Ce substituting for Th in a sheet of Th2S2SeH2 (12.5% Ce) was studied in HISS (remark: doubtful), where its E_vac − E_CBM equals 5.64 eV. Within HISS, the (11-20) surface of YbZn2As2 in P-3m1 (4.1 Å film) is found to have an E_vac − E_CBM of 2.87 eV. Within MS-PBEl, the (001) surface of HfSeTe in F-43m (10.9 Å film) is found to have an E_vac − E_CBM of 4.99 eV. the BaCdOPo(11-20) surface in P63mc, no. 186 (film 4.5 angstroms in thickness) was studied in r2SCAN, where its E_vac − E_CBM equals 2.29 eV. the Cl6CsInZn(11-20) surface in P312, no. 149 (film 12.9 angstroms in thickness) was studied in BEEF-vdW, where its E_vac − E_CBM equals 4.11 eV. Within BLYP, the AsIrTe(001) surface in P213, no. 198 (film 6.2 angstroms in thickness) is found to have an E_vac − E_CBM of 4.04 eV. Within HSE06+D3, a nanosheet of BrHIY in P-3m1, no. 164 (2L) is found to have an E_vac − E_CBM of 2.59 eV. Within PBEsol, the As2Ba3BiNa3(10-10) surface in P-62m, no. 189 (film 21.2 angstroms in thickness) is found to have an E_vac − E_CBM of 1.81 eV.